Computed values

compound, symmetry, case, theory, remark, A_iso(⁵¹V) [MHz], ⁵¹V anisotropic hyperfine coupling constant b (A_∥ = A_iso + 2b) [MHz]
IGZO, P2/m, "vanadium dopant on a Ga site, Ga and Zn ordered in rows, charge +1, spin 1/2, about Cs symmetry, nucleus: V with 5 O at 1.71 to 2.12 Å, part of the defect and with the most spin", HSE06, "transition-metal guests' couplings missed their lab check; the orbital term is left out, and may be large", -120, -111